Sc₃TiN₄ (P2/c) by PBEsol+DMFT -> theoretical bandgap 0.00 eV